Relaxed structures from a DFT study of Ga on As's site near the interface of HfO2 on GaAs(110)

They can include metastable forms and reference structures, such as a clean host or a free molecule. Learned potentials proposed many of the starting structures, and made any amorphous part.

A periodic cell (As47Ga49H4Hf39O78, charge -1, net moment 1 μB), relaxed in r2SCAN:
217
Lattice="11.3358 0 0 0 12.0234 0 -0.0142 0.5917 27.5038" pbc="T T T"
As 7.054 0.133 -0.002
Ga 8.202 2.303 0.089
As 1.262 0.131 0.308
As 6.889 4.407 0.275
Ga 2.855 2.068 0.444
As 1.351 4.059 0.443
Ga 8.697 10.403 0.498
Ga 8.512 6.178 0.64
Ga 2.67 10.178 0.582
As 1.296 8.11 0.726
As 7.349 8.334 0.653
Ga 2.633 6.058 0.813
Ga 5.864 0.189 2.213
As 9.822 2.184 2.187
Ga 0.029 0.237 2.411
As 4.318 2.12 2.425
Ga 5.676 4.18 2.424
As 4.327 10.243 2.375
Ga 11.33 4.082 2.465
As 4.332 6.212 2.516
Ga 5.717 8.24 2.517
As 9.967 6.136 2.566
As 9.971 10.254 2.566
Ga 11.265 8.201 2.714
Ga 8.536 2.145 4.311
As 1.449 0.198 4.433
As 7.1 0.154 4.361
As 1.484 4.134 4.418
As 7.096 4.134 4.433
Ga 2.883 10.221 4.41
Ga 2.943 2.144 4.461
Ga 8.497 6.137 4.52
Ga 2.878 6.166 4.514
As 7.123 8.179 4.51
Ga 8.519 10.204 4.528
As 1.485 8.187 4.566
As 9.948 2.151 6.342
Ga 0.065 4.136 6.425
As 4.268 10.171 6.431
Ga 5.707 12.156 6.388
Ga 0.043 0.16 6.471
As 4.297 2.134 6.491
Ga 5.707 4.137 6.475
As 4.295 6.145 6.52
As 9.963 6.14 6.476
Ga 5.69 8.169 6.5
As 9.982 10.157 6.499
Ga 0.049 8.148 6.558
Ga 8.525 2.122 8.357
As 1.46 4.133 8.431
As 7.158 12.108 8.358
Ga 2.876 2.129 8.505
As 7.116 4.133 8.48
Ga 8.536 6.143 8.477
As 1.481 8.121 8.541
As 7.112 8.152 8.494
Ga 8.591 10.12 8.523
Ga 2.851 10.162 8.454
As 1.44 12.161 8.498
Ga 2.893 6.117 8.559
As 9.988 2.12 10.308
Ga 5.729 12.111 10.34
As 4.313 2.058 10.488
Ga 0.089 4.092 10.483
Ga 5.643 4.116 10.484
As 9.958 6.095 10.453
Ga 5.64 8.158 10.477
As 10.065 10.082 10.525
As 4.231 10.159 10.456
As 4.248 6.128 10.621
Ga 0.108 8.047 10.587
Ga 0.068 12.154 10.569
As 7.32 12.112 12.211
Ga 8.552 2.195 12.251
Ga 1.625 4.038 12.347
Ga 8.392 6.181 12.331
As 7.089 4.115 12.469
As 7.039 8.195 12.467
Ga 2.792 10.146 12.491
Ga 8.618 10.071 12.493
Ga 3.005 2.096 12.6
As 1.537 8.045 12.633
As 1.462 12.175 12.641
Ga 2.974 5.991 12.889
Ga -0.007 4.638 14.083
Ga 5.869 11.937 14.059
As 10.076 2.34 14.175
As 9.632 6.329 14.383
Ga 11.199 8.241 14.415
As 4.206 10.156 14.413
As 4.499 1.902 14.581
Ga 5.835 4 14.609
Ga 5.735 8.21 14.571
Ga 11.182 12.239 14.574
As 9.829 10.22 14.68
As 4.512 6.077 14.887
H 9.016 2.254 15.27
O 1.098 5.099 15.464
O 6.736 11.468 15.663
H 6.654 8.54 15.8
O 7.198 3.871 16.148
O 0.362 8.048 16.353
O 0.11 0.76 16.502
Hf 4.238 11.912 16.574
Hf 8.418 5.493 16.667
Hf 1.526 6.308 16.846
O 9.771 4.13 16.938
O 8.639 7.982 17.207
Hf 10.211 9.148 17.316
O 6.538 6.214 17.385
O 2.597 10.753 17.444
O 5.817 0.888 17.521
O 3.047 1.203 17.478
Hf 10.485 2.42 17.517
O 3.18 7.496 17.515
Hf 7.007 11.079 17.531
O 5.111 10.319 17.599
Hf 6.766 2.609 17.724
O 2.871 4.91 17.671
O 5.044 3.7 17.823
O 9.004 10.794 17.812
O 8.644 1.639 17.938
Hf 4.605 5.922 17.888
Hf 1.258 12.222 18.084
O 1.099 2.571 18.208
O 0.413 5.7 18.277
Hf 3.157 3.048 18.401
Hf 3.551 9.259 18.43
O 8.72 5.913 18.667
O 0.071 10.489 18.665
Hf 7.325 7.509 18.759
O 5.134 7.642 19.148
O 10.504 8.051 19.103
O 10.879 1.053 19.171
O 7.105 9.45 19.171
O 7.196 11.888 19.508
Hf 9.259 11.97 19.508
O 7.092 3.235 19.675
O 10.406 3.61 19.717
Hf 10.501 6.041 19.68
O 2.06 9.09 19.871
O 1.926 0.751 19.995
O 4.928 5.214 19.958
O 4.325 2.169 20.051
O 2.249 3.81 20.088
O 4.154 10.385 20.165
Hf 0.678 2.508 20.423
Hf 0.062 9.287 20.376
Hf 6.195 10.519 20.654
O 7.246 7.072 20.782
Hf 8.737 3.493 20.901
O 8.886 1.38 21.002
Hf 5.484 3.499 20.985
O 9.948 10.703 21.005
O 0.603 6.453 21.129
O 9.321 5.403 21.236
Hf 5.227 6.824 21.165
Hf 3.442 0.665 21.26
O 3.269 7.118 21.436
Hf 2.22 5.231 21.577
O 5.378 12.151 21.597
O 9.988 8.153 21.706
Hf 3.07 9.212 21.713
O 5.256 8.881 21.833
O 0.151 1.355 22.084
O 0.86 3.772 22.142
O 7.157 4.424 22.089
O 1.077 9.021 22.234
O 4.063 4.33 22.268
O 7.452 10.829 22.316
O 2.863 1.935 22.618
Hf 8.122 6.37 22.567
O 3.03 11.105 22.558
O 5.904 2.361 22.73
O 9.292 3.095 22.849
Hf 9.17 9.67 22.773
Hf 9.663 0.998 22.863
O 5.854 6.576 23.131
Hf 0.175 7.33 23.077
O 1.769 5.978 23.406
O 7.723 8.345 23.377
Hf 6.225 12.319 23.391
O 9.944 6.153 23.613
Hf 0.933 2.487 23.752
O 10.024 11.232 23.785
Hf 5.762 8.696 23.873
O 3.491 8.868 23.919
O 7.886 1.185 24.019
Hf 4.194 3.098 23.981
Hf 7.56 3.241 23.984
O 10.23 8.684 24.215
O 5.498 10.649 24.285
O 4.569 0.995 24.486
O 7.774 5.385 24.458
O 10.7 1.524 24.623
Hf 3.389 11.419 24.552
O 1.704 12.497 24.666
O 3.984 5.101 24.792
O 2.398 3.275 24.868
O 0.154 4.304 24.896
O 5.897 3.592 25.021
Hf 5.796 5.745 25.176
O 0.86 7.343 25.185
Hf 2.01 5.314 25.303
O 0.954 9.939 25.342
Hf 9.774 5.15 25.351
Hf 11.296 11.734 25.404
O 5.64 7.682 25.536
Hf 2.543 8.585 25.666
O 8.78 3.422 25.758
Hf 10.722 8.628 26.108
O 3.418 10.352 26.309
O 3.098 6.82 26.43
O 9.733 6.821 26.567
O 10.008 10.495 26.608
H 3.891 2.632 26.786
H 6.434 8.878 26.96

A periodic cell (As47Ga49H4Hf39O78, charge +2), relaxed in r2SCAN:
217
Lattice="11.3358 0 0 0 12.0234 0 -0.0142 0.5917 27.5038" pbc="T T T"
Ga 8.194 2.268 0.12
As 1.237 0.116 0.296
As 6.886 4.373 0.29
Ga 2.813 2.057 0.423
As 1.29 4.044 0.416
Ga 8.671 10.389 0.478
Ga 8.471 6.18 0.62
As 7.314 8.338 0.635
Ga 2.645 10.163 0.573
As 1.286 8.087 0.721
Ga 2.604 6.025 0.791
Ga 5.816 0.196 2.183
As 9.793 2.181 2.186
Ga 11.33 0.238 2.389
As 4.27 2.128 2.405
Ga 11.27 4.099 2.435
Ga 5.631 4.18 2.406
As 4.287 10.255 2.366
As 4.304 6.217 2.469
As 9.923 6.156 2.545
Ga 5.673 8.255 2.481
As 9.939 10.265 2.546
Ga 11.227 8.214 2.688
As 7.047 0.179 4.337
Ga 8.478 2.16 4.28
As 1.399 0.222 4.417
Ga 2.879 2.173 4.422
As 1.434 4.169 4.369
As 7.058 4.155 4.406
Ga 2.824 6.202 4.426
Ga 2.838 10.257 4.385
Ga 8.437 6.171 4.474
As 1.441 8.223 4.543
As 7.079 8.214 4.473
Ga 8.467 10.235 4.484
As 9.893 2.188 6.309
Ga 11.31 4.184 6.329
Ga 5.667 0.202 6.36
Ga 11.307 0.19 6.427
Ga 5.658 4.178 6.419
As 4.277 6.203 6.388
As 9.895 6.195 6.431
Ga 5.64 8.235 6.438
As 4.231 10.235 6.409
As 4.243 2.186 6.454
Ga 11.314 8.203 6.509
As 9.894 10.201 6.484
As 1.402 4.211 8.295
Ga 2.857 6.179 8.342
As 7.111 0.213 8.363
Ga 2.761 2.184 8.4
Ga 8.547 2.239 8.356
As 7.06 4.194 8.445
Ga 8.438 6.22 8.395
Ga 2.791 10.201 8.396
As 1.414 8.174 8.49
As 7.008 8.21 8.476
Ga 8.483 10.197 8.492
As 1.379 12.2 8.46
As 10.09 2.349 10.322
Ga 5.665 12.165 10.322
As 4.218 2.171 10.412
Ga 5.591 4.201 10.424
Ga 0.167 4.438 10.384
As 9.857 6.256 10.366
As 4.165 10.205 10.424
Ga 0.018 0.249 10.509
As 4.093 6.121 10.453
Ga 5.527 8.181 10.457
Ga 11.325 8.212 10.5
As 9.957 10.236 10.499
Ga 2.015 5.472 11.724
Ga 8.522 2.307 12.148
As 7.265 12.213 12.198
Ga 8.363 6.227 12.274
As 7.036 4.197 12.431
As 6.969 8.22 12.434
Ga 2.752 10.063 12.442
As 1.419 7.95 12.523
Ga 8.541 10.128 12.478
Ga 3.221 1.783 12.567
As 1.404 12.17 12.628
Ga 2.692 5.147 14.001
Ga 5.697 12.019 13.95
As 10.044 2.292 14.103
As 9.539 6.424 14.384
Ga 11.197 8.244 14.386
As 4.123 10.185 14.411
Ga 5.703 8.289 14.537
As 4.39 2.083 14.639
Ga 5.922 4.084 14.624
Ga 11.191 12.205 14.62
As 9.793 10.214 14.67
Ga 10.795 4.485 14.947
As 4.611 6.098 15.147
H 8.975 2.226 15.176
O 1.225 5.114 15.29
O 6.483 11.679 15.615
H 6.657 8.52 15.75
O 7.266 3.983 16.137
O 0.398 8.033 16.313
O 0.116 0.725 16.499
Hf 4.337 11.874 16.649
O 9.955 4.124 16.728
Hf 8.43 5.636 16.736
Hf 1.627 6.351 16.882
O 8.684 7.873 17.238
Hf 10.25 9.079 17.363
Hf 7.224 11.573 17.412
O 5.782 1.107 17.54
O 3.069 1.174 17.463
O 6.606 6.228 17.494
O 2.748 10.722 17.511
O 8.522 1.524 17.613
Hf 10.459 2.323 17.554
Hf 6.769 2.775 17.735
O 2.882 4.909 17.659
O 3.2 7.488 17.657
O 5.034 3.771 17.816
O 5.396 10.475 17.775
O 9.027 10.739 17.789
Hf 4.665 5.929 17.977
O 0.399 5.673 18.141
Hf 1.304 12.169 18.095
O 1.092 2.475 18.192
Hf 3.166 3.023 18.406
Hf 3.73 9.277 18.534
O 8.793 5.822 18.701
O 0.092 10.391 18.684
Hf 7.45 7.526 18.945
O 10.826 0.925 19.115
O 10.566 7.941 19.093
O 5.295 7.743 19.197
O 7.285 11.829 19.482
O 10.391 3.488 19.613
Hf 9.357 11.701 19.646
O 7.144 3.209 19.685
Hf 10.586 5.927 19.696
O 7.665 9.296 19.794
O 2.166 9.058 19.887
O 1.942 0.704 19.985
O 4.343 2.167 20.038
O 4.951 5.207 19.993
O 2.225 3.772 20.053
O 4.223 10.366 20.228
Hf 0.689 2.425 20.438
Hf 0.174 9.122 20.411
Hf 6.297 10.489 20.659
O 7.286 6.816 20.825
Hf 8.781 3.403 20.946
O 8.964 1.26 20.973
Hf 5.517 3.459 21.027
O 0.686 6.43 21.07
O 10.152 10.583 21.099
O 9.428 5.286 21.25
Hf 3.495 0.608 21.262
Hf 5.276 6.786 21.261
O 3.31 7.061 21.451
Hf 2.272 5.175 21.584
O 5.437 12.125 21.607
O 10.048 8.037 21.716
Hf 3.136 9.163 21.776
O 5.316 8.825 21.866
O 0.168 1.287 22.082
O 0.863 3.711 22.102
O 7.226 4.337 22.126
O 4.093 4.281 22.272
O 1.15 8.92 22.261
O 7.547 10.852 22.324
O 2.898 1.883 22.595
Hf 8.187 6.266 22.614
O 3.067 11.068 22.573
O 5.926 2.318 22.742
Hf 9.207 9.573 22.775
Hf 9.674 0.897 22.888
O 9.324 2.992 22.86
Hf 0.204 7.253 23.111
O 5.884 6.497 23.177
O 1.784 5.892 23.398
O 7.748 8.265 23.351
Hf 6.256 12.273 23.417
O 9.994 6.052 23.64
Hf 0.935 2.436 23.752
O 10.035 11.146 23.812
Hf 5.802 8.641 23.92
O 3.538 8.806 23.938
Hf 4.224 3.037 24.007
Hf 7.607 3.181 24.038
O 7.914 1.13 24.053
O 10.259 8.602 24.211
O 5.54 10.597 24.293
O 4.593 0.953 24.509
O 7.815 5.324 24.501
O 10.713 1.454 24.617
Hf 3.405 11.392 24.574
O 1.72 12.453 24.669
O 2.415 3.217 24.848
O 4.011 5.035 24.813
O 0.179 4.222 24.887
O 5.929 3.527 25.041
Hf 5.822 5.677 25.227
O 0.882 7.276 25.188
Hf 2.034 5.253 25.31
O 0.964 9.882 25.336
Hf 9.822 5.087 25.408
Hf 11.31 11.675 25.417
O 5.683 7.618 25.568
Hf 2.553 8.541 25.678
O 8.82 3.367 25.796
Hf 10.729 8.584 26.123
O 3.423 10.315 26.316
O 3.115 6.773 26.425
O 9.73 6.796 26.578
O 10.008 10.441 26.612
H 3.869 2.632 26.783
H 6.394 8.92 26.948
As 7.01 0.713 27.488

A periodic cell (As47Ga49H4Hf39O78, charge +1, net moment 1 μB), relaxed in r2SCAN:
217
Lattice="11.3358 0 0 0 12.0234 0 -0.0142 0.5917 27.5038" pbc="T T T"
Ga 8.201 2.303 0.097
As 1.261 0.139 0.302
As 6.893 4.409 0.276
Ga 2.851 2.078 0.442
As 1.342 4.066 0.448
Ga 8.692 10.409 0.494
Ga 8.507 6.187 0.635
Ga 2.67 10.186 0.578
As 1.3 8.116 0.725
As 7.345 8.343 0.65
Ga 2.632 6.061 0.814
Ga 5.855 0.207 2.209
As 9.823 2.199 2.186
Ga 0.026 0.251 2.403
As 4.311 2.137 2.427
Ga 5.667 4.195 2.419
As 4.324 10.259 2.372
Ga 11.323 4.102 2.474
As 4.329 6.228 2.518
Ga 5.712 8.257 2.51
As 9.963 6.155 2.562
As 9.968 10.272 2.563
Ga 11.261 8.22 2.708
Ga 8.529 2.17 4.296
As 1.447 0.222 4.428
As 7.093 0.181 4.362
As 1.477 4.161 4.437
As 7.092 4.158 4.427
Ga 2.878 10.247 4.399
Ga 2.933 2.171 4.459
Ga 2.87 6.192 4.508
Ga 8.489 6.162 4.507
As 7.119 8.203 4.506
Ga 8.509 10.231 4.516
As 1.48 8.216 4.564
As 9.947 2.182 6.327
Ga 5.701 0.169 6.384
Ga 0.052 4.173 6.44
As 4.269 10.204 6.423
Ga 0.036 0.191 6.453
As 4.291 2.17 6.496
Ga 5.702 4.169 6.458
As 4.294 6.177 6.514
As 9.957 6.176 6.468
Ga 0.035 8.186 6.544
Ga 5.687 8.202 6.486
As 9.968 10.198 6.497
Ga 8.527 2.163 8.325
Ga 2.847 10.199 8.427
As 7.136 12.166 8.376
Ga 2.851 2.17 8.488
As 1.444 4.178 8.475
As 7.118 4.169 8.466
Ga 2.885 6.159 8.531
Ga 8.533 6.179 8.456
As 1.477 8.161 8.526
As 7.12 8.196 8.483
Ga 8.583 10.172 8.519
As 1.438 12.196 8.489
As 10.002 2.162 10.278
As 9.952 6.151 10.447
As 4.216 10.202 10.443
Ga 5.704 12.154 10.361
As 4.273 2.145 10.502
Ga 0.058 4.154 10.531
Ga 5.66 4.169 10.459
Ga 5.666 8.229 10.459
As 10.074 10.127 10.523
As 4.28 6.188 10.58
Ga 0.118 8.091 10.563
Ga 0.078 12.194 10.551
Ga 8.516 2.225 12.157
As 7.317 12.132 12.208
Ga 1.769 4.121 12.282
Ga 8.367 6.197 12.287
As 7.078 4.141 12.463
As 7.046 8.233 12.457
Ga 8.641 10.095 12.486
Ga 2.819 10.162 12.485
As 1.539 8.036 12.621
Ga 3.11 2.039 12.696
As 1.463 12.213 12.659
Ga 3.131 6.082 12.843
As 10.026 2.269 14.1
Ga 5.911 11.926 14.085
As 9.498 6.453 14.39
Ga 11.232 8.238 14.42
As 4.222 10.169 14.411
As 4.561 1.915 14.642
Ga 5.873 4.022 14.629
Ga 5.77 8.241 14.572
Ga 11.221 12.217 14.621
As 9.848 10.214 14.681
Ga 10.755 4.494 14.878
As 4.542 6.106 14.882
H 8.948 2.18 15.164
O 1.095 5.076 15.249
O 6.784 11.462 15.67
H 6.685 8.565 15.802
O 7.23 3.875 16.176
O 0.378 8.012 16.325
O 0.105 0.78 16.512
Hf 4.234 11.867 16.606
O 9.924 4.15 16.693
Hf 8.379 5.534 16.674
Hf 1.572 6.252 16.738
O 8.642 7.93 17.225
Hf 10.223 9.104 17.332
O 6.524 6.217 17.375
O 5.811 0.846 17.54
O 3.037 1.175 17.471
O 3.158 7.443 17.523
O 2.605 10.721 17.461
Hf 7.019 11.039 17.541
Hf 10.501 2.42 17.551
O 2.867 4.861 17.594
O 5.118 10.275 17.591
Hf 6.749 2.577 17.74
O 5.044 3.697 17.81
O 9.02 10.762 17.804
O 8.65 1.705 17.888
Hf 4.601 5.887 17.917
O 0.394 5.692 18.131
Hf 1.26 12.19 18.1
O 1.111 2.547 18.211
Hf 3.162 3.017 18.397
Hf 3.56 9.21 18.449
O 8.735 5.824 18.633
O 0.071 10.446 18.666
Hf 7.316 7.489 18.789
O 5.137 7.623 19.145
O 10.508 7.995 19.096
O 10.879 1.021 19.16
O 7.115 9.423 19.17
O 7.228 11.859 19.497
Hf 9.288 11.906 19.536
O 10.41 3.587 19.641
Hf 10.55 5.978 19.636
O 7.086 3.201 19.675
O 4.93 5.198 19.944
O 2.07 9.06 19.874
O 1.931 0.738 19.99
O 4.329 2.156 20.034
O 2.247 3.807 20.068
O 4.167 10.355 20.163
Hf 0.689 2.486 20.43
Hf 0.076 9.221 20.387
Hf 6.202 10.501 20.666
O 7.251 7.035 20.776
Hf 8.741 3.477 20.892
O 8.917 1.358 20.98
Hf 5.487 3.475 20.991
O 9.968 10.656 21.004
O 0.621 6.442 21.077
O 9.347 5.384 21.195
Hf 5.229 6.789 21.198
Hf 3.449 0.651 21.265
O 3.277 7.099 21.436
Hf 2.226 5.217 21.577
O 5.389 12.139 21.585
O 9.998 8.127 21.714
Hf 3.084 9.195 21.726
O 5.274 8.853 21.828
O 0.161 1.339 22.081
O 0.848 3.759 22.121
O 7.173 4.414 22.068
O 1.09 8.992 22.235
O 4.078 4.338 22.256
O 7.463 10.815 22.311
O 2.871 1.94 22.597
Hf 8.149 6.349 22.562
O 3.037 11.095 22.555
O 5.907 2.353 22.721
O 9.293 3.081 22.828
Hf 9.18 9.646 22.785
Hf 9.668 0.983 22.864
O 5.865 6.557 23.138
Hf 0.18 7.312 23.089
O 1.762 5.953 23.397
O 7.732 8.32 23.367
Hf 6.228 12.311 23.391
O 9.959 6.119 23.6
Hf 0.931 2.482 23.755
O 10.029 11.219 23.781
Hf 5.773 8.684 23.879
O 3.502 8.849 23.914
O 7.891 1.174 24.012
Hf 4.201 3.096 23.983
Hf 7.575 3.233 23.993
O 10.242 8.661 24.216
O 5.501 10.64 24.275
O 4.571 0.991 24.477
O 7.786 5.375 24.451
O 10.698 1.516 24.615
Hf 3.389 11.418 24.556
O 1.706 12.5 24.656
O 3.991 5.095 24.791
O 2.404 3.269 24.858
O 0.159 4.289 24.896
O 5.906 3.582 25.014
Hf 5.806 5.734 25.188
O 0.871 7.331 25.181
Hf 2.016 5.308 25.309
O 0.96 9.934 25.336
Hf 9.782 5.141 25.36
Hf 11.301 11.726 25.405
O 5.652 7.672 25.537
Hf 2.551 8.58 25.667
O 8.786 3.414 25.756
Hf 10.729 8.625 26.118
O 3.423 10.35 26.305
O 3.105 6.815 26.43
O 9.736 6.821 26.564
O 10.011 10.489 26.605
H 3.892 2.648 26.788
H 6.427 8.897 26.96
As 7.033 0.732 27.501

A periodic cell (As47Ga49H4Hf39O78), relaxed in r2SCAN:
217
Lattice="11.3358 0 0 0 12.0234 0 -0.0142 0.5917 27.5038" pbc="T T T"
Ga 8.202 2.29 0.084
As 1.264 0.119 0.307
As 6.891 4.394 0.271
Ga 2.856 2.054 0.434
As 1.35 4.046 0.433
Ga 8.694 10.393 0.494
Ga 8.51 6.169 0.637
Ga 2.672 10.168 0.581
As 1.299 8.099 0.724
As 7.348 8.324 0.653
Ga 2.632 6.046 0.806
Ga 5.86 0.169 2.201
As 9.822 2.163 2.174
Ga 0.027 0.216 2.406
As 4.316 2.099 2.416
Ga 5.672 4.16 2.414
As 4.325 10.223 2.374
Ga 11.325 4.064 2.451
As 4.332 6.192 2.504
Ga 5.715 8.221 2.514
As 9.968 6.119 2.559
As 9.969 10.235 2.564
Ga 11.264 8.185 2.711
Ga 8.528 2.115 4.287
As 7.096 0.125 4.351
As 1.442 0.168 4.431
Ga 2.936 2.115 4.449
As 1.48 4.107 4.404
As 7.098 4.108 4.418
Ga 2.881 10.196 4.405
Ga 2.872 6.14 4.491
Ga 8.494 6.114 4.507
As 7.12 8.153 4.509
Ga 8.514 10.177 4.521
As 1.484 8.162 4.563
As 9.939 2.111 6.316
Ga 0.042 4.101 6.392
As 4.269 10.139 6.427
Ga 5.709 12.123 6.379
As 4.301 2.102 6.474
Ga 5.71 4.106 6.454
As 4.3 6.11 6.483
As 9.957 6.112 6.467
Ga 5.687 8.135 6.495
As 9.966 10.11 6.504
Ga 0.028 12.141 6.462
Ga 0.049 8.115 6.554
Ga 8.525 2.095 8.326
As 7.174 12.066 8.349
As 1.461 4.101 8.38
Ga 2.849 10.125 8.442
Ga 2.873 2.089 8.473
As 7.113 4.101 8.468
Ga 2.91 6.07 8.511
Ga 8.52 6.115 8.456
As 1.491 8.077 8.534
As 7.058 8.091 8.528
Ga 8.575 10.057 8.532
As 1.442 12.124 8.482
As 10.013 2.1 10.266
Ga 5.763 12.048 10.331
As 4.358 1.997 10.43
Ga 0.076 4.095 10.408
As 9.95 6.087 10.438
Ga 5.62 4.098 10.452
Ga 5.526 8.031 10.511
As 4.23 10.112 10.451
As 10.082 10.052 10.527
Ga 0.132 8.012 10.588
Ga 0.085 12.127 10.551
As 4.068 5.974 10.663
Ga 8.587 2.227 12.202
Ga 1.799 4.09 12.152
As 7.35 12.131 12.216
Ga 8.388 6.183 12.322
As 7.091 4.117 12.446
As 7.027 8.188 12.439
Ga 3.101 2.064 12.532
Ga 2.824 10.141 12.489
Ga 8.62 10.073 12.476
As 1.487 12.19 12.634
As 1.53 8.043 12.687
Ga 2.652 5.933 13.601
Ga 0.039 4.804 13.917
As 10.264 2.457 14.015
Ga 5.877 11.954 14.052
As 9.646 6.402 14.374
Ga 11.183 8.362 14.416
As 4.223 10.166 14.416
As 4.502 1.926 14.572
Ga 5.896 3.976 14.613
Ga 5.781 8.254 14.556
Ga 11.215 12.291 14.585
As 9.784 10.312 14.697
As 4.653 6.086 15
H 9.271 2.64 15.148
O 1.348 5.495 15.143
O 6.691 11.512 15.687
H 6.707 8.56 15.782
O 7.235 3.874 16.15
O 0.377 8.125 16.352
O 0.101 0.807 16.5
Hf 4.257 11.926 16.581
Hf 8.451 5.514 16.674
O 9.829 4.155 16.88
Hf 1.551 6.413 16.857
O 8.66 7.972 17.202
Hf 10.213 9.169 17.338
O 6.563 6.207 17.402
O 3.052 1.228 17.46
O 3.154 7.517 17.542
O 2.61 10.776 17.454
O 5.809 0.912 17.553
Hf 10.486 2.452 17.553
O 2.855 4.925 17.603
O 5.121 10.334 17.607
Hf 7.014 11.105 17.553
Hf 6.771 2.625 17.737
O 5.046 3.733 17.812
O 9.008 10.812 17.81
O 8.645 1.671 17.915
Hf 4.62 5.917 17.882
Hf 1.266 12.248 18.082
O 1.112 2.581 18.206
O 0.366 5.708 18.168
Hf 3.162 3.07 18.391
Hf 3.565 9.289 18.453
O 8.742 5.908 18.664
O 0.064 10.51 18.678
Hf 7.336 7.515 18.766
O 5.146 7.648 19.132
O 10.526 8.051 19.1
O 10.889 1.065 19.177
O 7.115 9.461 19.162
O 7.22 11.897 19.516
Hf 9.288 11.962 19.526
O 7.099 3.243 19.677
O 10.419 3.619 19.691
Hf 10.529 6.028 19.667
O 2.068 9.111 19.878
O 1.94 0.766 19.987
O 4.328 2.187 20.041
O 4.932 5.218 19.964
O 2.25 3.841 20.068
O 4.168 10.397 20.171
Hf 0.697 2.515 20.432
Hf 0.073 9.285 20.389
Hf 6.212 10.525 20.665
O 7.258 7.077 20.777
Hf 8.748 3.499 20.904
O 8.906 1.386 20.995
Hf 5.49 3.503 20.993
O 9.96 10.704 21.016
O 0.622 6.457 21.102
O 9.337 5.411 21.218
Hf 5.238 6.833 21.164
Hf 3.457 0.67 21.257
O 3.28 7.126 21.433
Hf 2.241 5.239 21.582
O 5.394 12.159 21.594
O 10.002 8.159 21.706
Hf 3.079 9.219 21.727
O 5.269 8.888 21.829
O 0.161 1.36 22.082
O 0.872 3.776 22.134
O 7.174 4.427 22.085
O 1.088 9.019 22.24
O 4.069 4.331 22.27
O 7.463 10.832 22.319
O 2.872 1.94 22.608
Hf 8.133 6.37 22.566
O 3.04 11.114 22.557
O 5.912 2.366 22.73
O 9.302 3.099 22.845
Hf 9.179 9.667 22.784
Hf 9.673 0.998 22.866
O 5.862 6.576 23.124
Hf 0.181 7.329 23.082
O 1.774 5.981 23.402
O 7.731 8.342 23.375
Hf 6.232 12.323 23.397
O 9.952 6.147 23.604
Hf 0.938 2.49 23.754
O 10.03 11.233 23.787
Hf 5.77 8.696 23.875
O 3.498 8.869 23.915
O 7.895 1.187 24.016
Hf 4.202 3.098 23.987
Hf 7.571 3.244 23.988
O 10.239 8.679 24.216
O 5.504 10.65 24.281
O 4.575 0.997 24.486
O 7.781 5.388 24.456
O 10.706 1.524 24.621
Hf 3.394 11.423 24.556
O 1.71 12.5 24.664
O 3.992 5.1 24.791
O 2.405 3.276 24.866
O 0.161 4.302 24.886
O 5.907 3.592 25.021
Hf 5.804 5.743 25.181
O 0.864 7.34 25.182
Hf 9.782 5.147 25.35
Hf 2.017 5.314 25.303
O 0.959 9.938 25.341
Hf 11.303 11.732 25.408
O 5.644 7.68 25.533
Hf 2.548 8.584 25.666
O 8.787 3.421 25.754
Hf 10.726 8.625 26.115
O 3.424 10.349 26.307
O 3.102 6.817 26.425
O 9.736 6.818 26.564
O 10.011 10.49 26.606
H 3.892 2.616 26.777
H 6.43 8.869 26.963
As 7.037 0.711 27.492
